DFT results

PBEsol + transition-state theory with r2SCAN vibrations gives the Si adatom on IrSi(011) (MnP prototype, Si-terminated) (most stable termination, unreconstructed) (remark: the same calculation in r2SCAN missed its lab check on pure metals' adatoms; the perfect crystal would probably distort at 0 K; the crystal distorts easily, so it may depend on the cell) a log10 of the defect's own diffusion coefficient in cm²/s at 300 °C (across [100]) of -7.6. r2SCAN+rVV10 with HSE06 band edges gives a Ru dopant on a Mo site in 2H-molybdenum disulfide (remark: a lower state may be missing) a lowest stable charge of -1 e. HSE06 on r2SCAN geometries predicts that an O atom (bonded to 1 In and 2 Ga; to 1 In, 2 Ga and 1 Zn without the defect; 3.81 Å from the defect) at interstitial H (charge -1; as a hydroxyl; nearest metals Ga at 2.4 Å, Ga at 2.4 Å, Zn at 2.5 Å, In at 3.1 Å and In at 3.2 Å) in non-crystalline InGaZnO4 formed by cooling at 3 kelvin per picosecond (remark: such values missed their lab check; a learned potential made the glass; metals trap two of the electrons, and in HSE06 such forms are almost never as stable as charge +1; includes a lasting rearrangement of the glass; the sign means little, as η is near 1) has a quadrupole coupling C_Q of ¹⁷O of 4.39 MHz. r2SCAN+rVV10 gives Sc-substituted polar orthorhombic ZrO2 with Sc on 6.25% of cation sites and 1.56% of the O sites vacant to compensate it ((111) epitaxial film, biaxial strain of 0%, alloy modelled by one Zr30Sc2O63 SQS, spatially uniform switching via a tetragonal structure) (remark: not checked against measurements) a switching barrier of 30.3 meV per formula unit, an energy of the reversed state relative to the start, with the dopants left in place of 4.3 meV per formula unit, a spontaneous polarization (half the charge switched along c) of 49.6 μC/cm² and a spontaneous polarization (normal to the film) of 28.8 μC/cm². DFT (PBEsol) gives P42/nmc-phase HfO2 whose cation sites are 6.25% Er and whose O sites are 1.56% vacant, the vacancies compensating the dopant (film constrained in plane to the (001) net of the polar phase, biaxially strained by -2%, own lowest-energy orientation, alloy modeled by one Hf30Er2O63 SQS) (remark: the same calculation in r2SCAN+rVV10 missed its lab check) a mean static permittivity (at fixed strain) of 41.1, a static permittivity normal to the film (at fixed strain, with its fourfold axis in the film's plane) of 51.5, a lowest principal static permittivity (at fixed strain) of 21.2, a middle principal static permittivity (at fixed strain) of 43.5 and a highest principal static permittivity (at fixed strain) of 58.6. r2SCAN-D4//ωB97X-D3(BJ) predicts that the reactant complex of the gas-phase abstraction Ru(chd)(CO)3 + NH2 → Ru(cyclo[CH2CHCHCHCHCH])(CO)3 + NH3 (doublet; chd: 1,3-cyclohexadiene) (remark: not checked against measurements) has an enthalpy at 298 K relative to the separated reactants of -5.1 kJ/mol. PBE0-D3(BJ)/SMD//B3LYP-D4 with no outer waters and a literature proton hydration energy predicts that the aqueous half-reaction [MoOF5(OH)]²⁻ + e⁻ ⇌ [MoOF5(OH)]³⁻ (remark: the same calculation in ωB97M-V/SMD missed its lab check; the method's mean absolute error on like measurements is 0.38 V) has a standard reduction potential vs SHE of -1.15 V. ωB97M-V/SMD//B3LYP-D4 gives the aqueous cleavage of the Si-H bond of Si(OSiH3)3-H (a cluster model of silicon's native oxide) by F⁻ with NH4⁺ (3 further explicit waters, etchant at 1 mol/L, its parts already together, associative path) (remark: this method missed its lab check; B3LYP-D4 and ωB97M-V disagree, so the saddle may be misplaced) a Gibbs energy barrier at 25 °C (largest rise from the reactants or any minimum reached first) of 77.5 kJ/mol and a log10 of the Eyring rate per bond in s⁻¹ (25 °C, 1 mol/L of preassociated etchant) of -0.8. r2SCAN meta-GGA predicts that interstitial H near the interface of amorphous Al2O3 on amorphous SiO2 (1.5 Å into the amorphous SiO2 from interface 2, bonded to 1 O at charge +1, bonded to 1 Al at charge -1) (remark: one site in one model; its depth differs with its charge; the same calculation in HSE06 missed its lab check) has a transition level above valence band of amorphous Al2O3 (+1/-1) of 2.84 eV. PBEsol on r2SCAN geometries gives substitutional C on the Ga site at the (111) intrinsic stacking fault in cubic gallium antimonide (GaSb) (space group F-43m, cubic) (defect charge of +1) (remark: not checked against measurements) a segregation energy (on the site nearest the fault plane, negative if bound, from the side of the polar fault on which the guest's energy is lower) of -0.003 eV and a segregation energy (on the lowest site near the fault, negative if bound, from the side of the polar fault on which the guest's energy is lower) of -0.007 eV. ωB97M-V//ωB97X-D3(BJ) gives the gas-phase dissociation AlMe2(SiH3)⁻ → AlMe(SiH3)⁻ + CH3 (remark: not checked against measurements) a dissociation energy at 0 K of 2.46 eV. DFT (PBEsol) predicts that Ge-substituted Pca2₁ ZrO2, 6.25% of cation sites ((001) thin film, +2% epitaxial strain, one Zr30Ge2O64 SQS supercell, lowest unconstrained path found for ferroelectric switching of 32 f.u.) (remark: not checked against measurements; the path passes a structure below both polar states; its saddle is one of uniform reversal) has a switching barrier of 0.4 meV per formula unit.